Computed values

Q: What does DFT (PBE) give for Li6NiPb2 (space group P-62m) (remark: doubtful)?
A: The DOS near E_F (about ±0.2 eV) is 0.262 states/eV per atom.

Task: estimate the DFT (PBEsol) result for lead zirconate titanate 50/50 (space group P4mm).
Answer: mass density 7.965 g/cc, mean nearest-neighbour (NN) spacing 2.035 Å, unit-cell parameter a 5.629 Å, c 4.273 Å and shortest Pb–X distance (X any atom) 2.515 Å

Q: What does DFT (PBEsol) give for FeBiLaScO₆ (space group R3) (under biaxial strain of +0.8% in the (0001) plane)?
A: The net spin moment is 0.50 μ_B/atom.

Q: What does DFT (PBEsol) give for NbRuSr₂O₆ (space group P4/mmm) (+2% axial strain in the [001] direction)?
A: The DOS near E_F (about ±0.2 eV) is 0.251 states/eV per atom, the spin polarization around the Fermi energy is -34.45 %, the highest spin moment of any atom is 0.707 μB, the strain energy is 3.528 meV atom⁻¹ and the applied uniaxial stress (σ > 0 for tension) is 4.917 GPa.